DFT results

| crystal | symmetry | case | functional | remark | result |
|---|---|---|---|---|---|
| hcp Hf | No. 194 | - | DFT (LDA) | - | D(E) averaged from about 0.2 eV below to about 0.2 eV above E_F 0.814 states/eV per atom; average electron speed at the Fermi level 3.856 10⁵ m/s |
| rhombohedral HgPSe2 | No. 166 | - | DFT-PBE | - | D(E) averaged from about 0.2 eV below to about 0.2 eV above E_F 0.509 states/eV per atom; average electron speed at the Fermi level 6.478 10⁵ m/s |
| hcp Os | - | +1% axial strain in the [11-20] direction | DFT-PBE | - | D(E) averaged from about 0.2 eV below to about 0.2 eV above E_F 0.577 states/eV per atom; average electron speed at the Fermi level 7.925 10⁵ m/s |
| HfMoN | P3m1 | - | TPSS | - | D(E) averaged from about 0.2 eV below to about 0.2 eV above E_F 0.315 states/eV per atom; average electron speed at the Fermi level 5.682 10⁵ m/s |
| monoclinic NiTi3Si4 | No. 6 | under biaxial strain of +1% in the (001) plane | DFT-PBE | - | D(E) averaged from about 0.2 eV below to about 0.2 eV above E_F 0.505 states/eV per atom; strain energy 1.046 meV atom⁻¹; mean in-plane normal stress in the tension-positive convention 1.077 GPa |
| trigonal Co3Rh3Ru2 | No. 156 | under biaxial strain of +1% in the (0001) plane | DFT-PBEsol | - | D(E) averaged from about 0.2 eV below to about 0.2 eV above E_F 1.259 states/eV per atom; spin polarization near E_F -22.27 %; largest single-site spin moment (m_max) 1.827 μ_B; strain energy 4.245 meV atom⁻¹; mean in-plane normal stress in the tension-positive convention 5.473 GPa |
| TaWN2 | Cm | - | DFT-PBE | - | D(E) averaged from about 0.2 eV below to about 0.2 eV above E_F 0.515 states/eV per atom |
| InAlPSb | P3m1 | -1% biaxial strain in the (11-20) plane | DFT-PBE | - | D(E) averaged from about 0.2 eV below to about 0.2 eV above E_F 0.078 states/eV per atom; strain energy 1.663 meV atom⁻¹; mean in-plane normal stress in the tension-positive convention -0.985 GPa |
| FeRhO4 | - | sheet, on the lattice of FeCoO4 | DFT (LDA) | - | D(E) averaged from about 0.2 eV below to about 0.2 eV above E_F 0.776 states/eV per atom; spin polarization near E_F -39.72 %; largest single-site spin moment (m_max) 1.865 μ_B |
| SnCuO2 | - | ultrathin sheet, -0.75% in-plane biaxial strain | PW91 | doubtful | D(E) averaged from about 0.2 eV below to about 0.2 eV above E_F 0.225 states/eV per atom |
| CuPt-ordered GaAs0.5Sb0.5 | - | keeping the Al2AsSb lattice | DFT-PBE | doubtful | D(E) averaged from about 0.2 eV below to about 0.2 eV above E_F 0.022 states/eV per atom |
| beta-H2CoO2 | - | under biaxial strain of -1.6% in the (0001) plane | optB88-vdW | doubtful: the average over energy may be far from the value at the Fermi level itself, and can even change the other way | D(E) averaged from about 0.2 eV below to about 0.2 eV above E_F 0.894 states/eV per atom |